First-principles data

amorphous InGaZnO4 of low density (5.53 g/cm³), Ga atom (bonded to 4 O; 3.33 Å from the defect) at interstitial H (charge -1; as H on metal; nearest metals Ga at 1.5 Å, Ga at 2.5 Å, Zn at 2.8 Å, Ga at 3.3 Å and Ga at 3.4 Å) / HSE06 on r²SCAN geometries (remark: such values missed their lab check; a learned potential made the glass; usually not the lowest form at this charge; includes a lasting rearrangement of the glass) / ⁷¹Ga quadrupole coupling constant (C_Q) 15.4 MHz